Computed values

crystal; system; functional; remark; segregation energy relative to the film centre, negative if favourable [eV per Mg]
T-phase (P42/nmc) Hf0.5Zr0.5O2 (101) film with 6 layers of metal ions and vacuum on both sides; indexed on a 3.6 × 3.6 × 5.2 Å cell, Hf and Zr in alternate planes, bare, 1 Mg for Hf and 1 O vacancy per 45 Å² cell, dopants in the second cation layer; PBEsol on r2SCAN+rVV10 geometries; "the same calculation in r2SCAN+rVV10 missed its lab check; the doped film is only metastable; includes the doped film's leaving its phase with the dopants in the middle"; -0.196
a free-standing (0001) film of 7 cation layers cut from α (corundum, R-3c) Al2O3; indexed on a 4.8 × 4.8 × 13.0 Å cell, 2×2 cell, bare, doped with 2 Mg for Al and 1 O vacancy per 78 Å² cell, dopants in the second cation layer; PBEsol on r2SCAN+rVV10 geometries; the same calculation in r2SCAN+rVV10 missed its lab check; -0.073
a free-standing (10-10) film of 6 cation layers cut from wurtzite (P63mc) ZnO; 2×1 cell, bare, doped with 1 Mg for Zn per 34 Å² cell, dopants in the outermost cation layer; r2SCAN+rVV10; this method missed its lab check; -0.015